Computed values

DFT-PBE gives a neutral nitrogen vacancy (next to 1 Mg and 3 Sn) in MgSnN$_{2}$ (P3m1, #156) (-2% biaxial strain in the (0001) plane, 36-atom supercell) a mean radial shift ⟨Δr⟩ of the defect's first neighbours (negative if inward) of -0.025 angstrom and a maximum host-atom displacement of 0.132 angstrom.